compound & space group & system & functional & remark & result \\
\hline
amorphous In-Ga oxide (In:Ga = 3:1) & - & In atom (bonded to 6 O and 1 H; to 6 O without the defect; 2.43 Å from the defect) at interstitial H (charge -1; as H on metal; nearest metals In at 1.9 Å, In at 1.9 Å, In at 2.4 Å, In at 3.1 Å and In at 3.2 Å) & LAK on r2SCAN geometries & such values missed their lab check, which had only other elements; a learned potential made the glass; usually not the lowest form at this charge; the sign means little, as η is near 1 & quadrupole coupling C_Q of ¹¹⁵In -223 MHz \\
hydroxylated wurtzite ZnO(10-10) slab bearing 3.0 terminal OH groups, 3.0 bridging OH groups and 3.0 H$_2$O molecules per square nanometer & - & band of the Zn-O stretch of OH2 bonded to Zn (mixed with the antisymmetric Zn-O stretch of OH bonded to three Zn; 4 modes per cell), A$_{cell}$ = 1.3 nm² & GGA-PBEsol & such values missed their lab check in r2SCAN+rVV10 & harmonic wavenumber (intensity-weighted mean) 395 cm-1 \\
fivefold site of FeF$_3$(01-12) & - & reaction Fe* + 3 F* + 3 HCl(g) → Fe vacancy + FeCl3(g) + 3 HF(g) at a top Fe atom (originally bonded to 5 F), A = 1.33 nm² per surface cell & HSE06-D3(BJ)//r2SCAN+rVV10 & r2SCAN+rVV10 missed its lab check on which materials etch & overall reaction energy per atom removed 3.31 eV \\
Si0.5Ge0.5(100), with OH on each dimer's Si and H on its Ge, on alternate sides of the row & - & those unreacted Ge-H bonds that were held in place (3 per cell) around the step O-H* + Hf(NMe2)4 → O-Hf(NMe2)3* + HNMe2, 1.2 nm² cell & finite-field PBEsol & not checked against measurements; one random arrangement of the alloy; the product may have lower forms; each bond is taken as a local mode & summed infrared intensity of their stretches (after the step, field normal to the surface) 63 km/mol \\
SiHI2 adsorbed on Co/Si-terminated CoSi(100) precovered with 1.9 (Cp) per nm² & - & 1.56 nm² cell & optB88-vdW//rev-vdW-DF2 & the same calculation in rev-vdW-DF2 missed its lab check on clean surfaces; the clean surface's cell may differ in width & change in adsorption energy from the clean surface (positive if weaker) 0.17 eV \\
α-Al$_2$O$_3$(0001) chlorinated to 5.1 terminal Cl and 5.1 bridging OH per nm² & - & surface Al atom (bonded to 3 O and 2 Cl; 1.9 Å below the adsorbate-free surface's top heavy atom) beside the adsorbed product of the step O-H* + Zr(NMe2)4 → O-Zr(NMe2)3* + HNMe2, θ = 0.73 nm⁻² & r2SCAN+rVV10 & the product may have lower forms & shortest bond length Al-O 1.77 Å; longest bond length Al-O 2.03 Å; shortest bond length Al-Cl 2.26 Å; longest bond length Al-Cl 2.31 Å \\
solute Ru atom at the [001] symmetric tilt CSL boundary Σ17(410) in fcc Cu & - & 0.79 nm² per solute atom & r²SCAN & this method missed its lab check & segregation energy from a substitutional site in bulk Cu (negative if bound) (most stable site) -0.29 eV \\
an O vacancy with added 2 F near the interface of amorphous HfO2 on amorphous SiO2 & - & 5.5 Å into the amorphous SiO2 from interface 1 & HSE & one site in one model; not checked against measurements & binding energy (positive if bound) relative to 2 free F atoms (charge 0 before and after) 9.23 eV; binding energy (positive if bound) relative to 2 free F atoms (Fermi level at the VBM of amorphous HfO2) 6.45 eV; binding energy (positive if bound) relative to 2 free F atoms (Fermi level at mid-gap of amorphous HfO2) 9.23 eV; binding energy (positive if bound) relative to 2 free F atoms (Fermi level at the CBM of amorphous HfO2) 9.23 eV \\
α-cristobalite SiO$_2$(101) surface with 4.9 single silanol groups per nm² & - & band of the Si-O stretch of OH bonded to Si (2 modes per cell) at the reacting site after the step Hf-O-H* + SiH(NMe2)3 → Hf-O-SiH(NMe2)2* + HNMe2 (earlier: HfCl4 binds at O-H and loses Cl as HCl, then H2O replaces the grafted group's Cl with OH, releasing HCl (three times)), A$_{cell}$ = 1.6 nm² & rev-vdW-DF2 & not checked against measurements; the product may have lower forms & infrared intensity (per cell, field normal to the surface) 57 km/mol \\
Zn-doped AlP (F-43m, 7.6×10²⁰ cm⁻³, 3.12% of Al sites substituted) & - & without spin-orbit coupling, periodic arrangement of neutral dopant atoms, undoped bulk r2SCAN cell dimensions & LAK on r2SCAN geometries & the same calculation in HSE06 missed its lab check & calculated change in the band gap (undoped host with as many holes in jellium) 0.025 eV; optical effective mass (undoped host with as many holes in jellium) 0.674 m_e; unscreened plasma energy (undoped host with as many holes in jellium) 1.25 eV \\
reaction Rh(C2H4)2(Cp)* → Rh(cyclo[CCHCHCHCH])(C2H4)2* + H* on Rh(211) precovered with 7.9 O per nm² & - & lateral cell area: 1.78 nm² & optB88-vdW//rev-vdW-DF2 & the same calculation in rev-vdW-DF2 missed its lab check on clean surfaces' barriers; the barrier may be too high, as the path starts above the reactants' lowest state; the clean surface was searched harder than the layer; the clean surface's value is doubtful & energy of the transition state less that on the clean surface, both relative to the gas 2.42 eV \\
wurtzite GaN & - & $\mathrm{Ca_{Ga}}$–$\mathrm{Ca_{Ga}}$ complex, charge -1, spin 1/2, about Cs symmetry, nucleus: N with 4 Ga at 1.93 to 1.96 Å, 2.94 Å from the atom with the most spin, mean of 2 alike & HSE & - & net p spin on the atom (in its PAW sphere) 0.029 electrons \\
Ru & Fm-3m & in shear on (001) along [100], other stresses relaxed & r²SCAN & past the first instability in r2SCAN & strain normal to the plane (at 22.8% shear strain) 7.1 %; strain normal to the plane (at 23.6% shear strain) 7.7 %; strain normal to the plane (at 24.5% shear strain) 8.4 % \\
formation of [Nb(C$_6$H$_4$O$_2$)(C$_6$H$_5$O$_2$)(OH)$_2$(H$_2$O)] and H$_2$O from [NbO(C$_6$H$_5$O$_2$)(OH)$_2$(H$_2$O)] and C$_6$H$_6$O$_2$ in aqueous solution & - & ligand, in any protonation state: catecholate & LC-ωPBE-D3(BJ)/SMD//B3LYP-D4 with no outer waters & not checked against measurements, and ωB97M-V/SMD's mean absolute error on binding constants is 9.3 log units & log10 of the equilibrium constant at 25 °C 0.8 \\
an Al vacancy near the interface of Al2O3 on Al0.25Ga0.75N(0001) & - & 4.1 Å into the Al0.25Ga0.75N from interface 2, the N face, (000-1), of Al0.25Ga0.75N against Al2O3, at a site bonded to 4 N & TASK & one site in one model; a metastable level in HSE06; the defect moves or rebonds away from this site; the same calculation in HSE06 missed its lab check & transition level above valence band of Al0.25Ga0.75N (+3/+2) 0.53 eV \\
aqueous oxidation of the Si-Si bond of SiF3-SiH2BH3⁻ (a cluster model of boron-doped silicon) by HO2⁻ & - & 1 M etchant, +3 explicit H2O, multi-step oxidation & ωB97M-V/SMD//B3LYP-D4 & this method missed its lab check; continuum solvation is poor at so high a charge & gas-phase electronic part of the Gibbs energy barrier at 25 °C 70.1 kJ/mol; continuum solvation part of the Gibbs energy barrier at 25 °C -19.2 kJ/mol; zero-point part of the Gibbs energy barrier at 25 °C -7.5 kJ/mol; thermal enthalpy part of the Gibbs energy barrier at 25 °C 1.4 kJ/mol; entropic (-TΔS) part of the Gibbs energy barrier at 25 °C -4.2 kJ/mol \\
SiC & F-43m & magnesium on the silicon sublattice at the C-core 90° Shockley partial dislocation, Burgers vector 1/6⟨112⟩, line along ⟨110⟩, glide plane (111), core structure: glide set, with the double-period reconstruction, one defect per 12.3 Å of line & dielectric-dependent r2SCAN hybrid on r2SCAN geometries & the same calculation in r2SCAN missed its lab check in Si & binding energy to the dislocation (positive if they attract, Fermi level at mid-gap, charge 0 at the core and -1 in the bulk) 1.70 eV \\
amorphous gallium-zinc oxide (5:1 Ga:Zn) & - & H atom (of a hydroxyl; nearest O at 1.027 and 1.48 Å; its O has Ga at 1.87 Å (which has 4 O), Zn at 2.01 Å (4 O), Zn at 2.19 Å (5 O)) at interstitial H (charge -1; as a hydroxyl; nearest metals Ga at 2.4 Å, Zn at 2.5 Å, Zn at 2.5 Å, Ga at 2.6 Å and Ga at 2.7 Å) & r²SCAN & such values missed their lab check, which had only other elements; a learned potential made the glass; metals trap two of the electrons; includes a lasting rearrangement of the glass & quadrupole coupling C_Q of ²H 0.135 MHz; field-gradient asymmetry η 0.05 \\
step Ni(CH$_2$CHCH$_2$)$_2$* + H* → Ni(CH$_2$CHCH$_2$)* + CH$_3$CHCH$_2$* on NiAl(100) with Al termination & - & - & rev-vdW-DF2 & this method puts whole depositions too far uphill & reaction energy (each species adsorbed separately) -0.81 eV \\
cation–anion codoped Pca2₁ Hf$_{0.5}$Zr$_{0.5}$O$_2$ (La on 3.12% of cation sites, H on 1.56% of anion sites) & - & at zero stress, single quasirandom Zr$_{16}$Hf$_{15}$LaO$_{63}$H supercell without domain walls, tensor axes: 1 long axis, 3 along P (P = 0 in fluorite) & HSE & not checked against measurements & piezoelectric constant d33 -1.7 pm/V; piezoelectric constant d31 -4.4 pm/V; piezoelectric constant d32 -1.9 pm/V; piezoelectric constant d15 -4.0 pm/V; piezoelectric constant d24 5.9 pm/V; piezoelectric constant d33,f of a clamped film (along c) -3.47 pm/V \\
cubic GaAs & - & $\mathrm{Zn_{Ga}}$–$\mathrm{S_{As}}$ complex, q = 0 & r²SCAN & - & Bader charge of Ga (mean over 3 atoms 3.1 Å from the defect's centre) 0.76 e; Bader charge of As (mean over 3 atoms 3.1 Å from the defect's centre) -0.68 e; Bader charge of As (mean over 5 atoms 4.2 Å from the defect's centre) -0.67 e; Bader charge of Ga (mean over 2 atoms 4.2 Å from the defect's centre) 0.67 e; Bader charge of As (mean over 3 atoms 5.0 Å from the defect's centre) -0.67 e \\
Mo$_3$Al & Pm-3n & argon trapped by the molybdenum vacancy, Ar coordinated by 6 Mo and 4 Al & r2SCAN+rVV10 on rescaled r2SCAN geometries & not checked against measurements & binding energy of interstitial Ar to the vacancy (positive if they attract, without zero-point energy) 6.75 eV; binding energy of interstitial Ar to the vacancy (positive if they attract, with zero-point energy from r2SCAN) 6.77 eV \\
cubic Y2O3 & Ia-3 & Fe on Y's site, charge -2, spin 3/2, on the Y site with 6 O at a mean 2.28 Å, about C1 symmetry, nucleus: Fe with 3 O at 1.96 to 2.14 Å, part of the defect and with the most spin & PBEsol on HSE06 geometries & transition-metal guests' couplings missed their lab check; the orbital term is left out, and may be large & isotropic ⁵⁷Fe hyperfine coupling a -24.0 MHz; axial ⁵⁷Fe hyperfine coupling b (A∥ = a + 2b) 5.26 MHz \\
HCl adsorbed on Si-terminated tetragonal WSi2(112) precovered with 7.2 N per nm² & - & 1.24 nm² cell & optB88-vdW//rev-vdW-DF2 & the same calculation in rev-vdW-DF2 missed its lab check on clean surfaces; the surface itself rearranges; an adsorbed state may be short-lived & adsorption energy (negative if bound) -0.34 eV; change in adsorption energy from the clean surface (positive if weaker) -0.04 eV \\